Ag [Fm-3m], Rh_Ag at the 1/2⟨110⟩ edge dislocation, Burgers vector 1/2⟨110⟩, line along ⟨112⟩, glide plane (111), one defect per 9.9 Å of line by PBEsol => nearest-neighbor distance of Rh at the dislocation core 2.76 Å, Löwdin atomic charge of Rh at the dislocation core -0.34 e, core-centre distance of the minimum-energy site 6.4 Å, excess Voronoi volume of the lowest-energy site, evaluated in the undecorated dislocation core -2.1 %